{"formula": "Cu2FeO4", "sg": "Imma", "xc": "r2SCAN+U+rVV10", "density [g/cm³]": 5.79, "energy above competing phases [meV/atom]": 110}
{"formula": "CaZn2O3", "sg": "Imm2", "xc": "r2SCAN+rVV10", "volume [Å³ per atom]": 13}
{"formula": "Mg3MnTe4", "sg": "P-4m2", "xc": "HSE06 hybrid DFT", "calculated band gap [eV]": 3.3}
{"formula": "Ba2MgTe3", "sg": "Pnma", "xc": "r2SCAN meta-GGA", "formation energy [eV per atom]": -1.8}